First-principles data

| Formula | Space group | Functional | Hole eff. mass (ab plane) [m₀] | Hole effective mass along c [m₀] |
|---|---|---|---|---|
| ScIn(BO3)2 | R-3 | r2SCAN | 1.4 | 3.0 |